First-principles data

When In2SSe2 (P3m1) is calculated with GGA-PBEsol (remark: doubtful: it includes the strain energy of another functional's geometry), the ΔH_f is -0.50 eV per atom.

We ran GGA-PBEsol on zinc-blende BeSe (F-43m) (+2% uniaxial strain along [110]) and found that its E_strain is 2.707 meV/atom and its applied uniaxial stress (σ > 0 for tension) is 2.587 GPa.